Q: What does PET-OMat-S (machine-learned potential) give for B3Al5As3Sb5 in R3m, #160?
A: The isotropic shear modulus μ (Hill approximation) is 34.36 GPa, the Young's modulus (Voigt–Reuss–Hill average) is 87.25 GPa, the C11 is 103.2 GPa, the C12 is 34.92 GPa, the C13 is 38.58 GPa and the C33 is 145.7 GPa.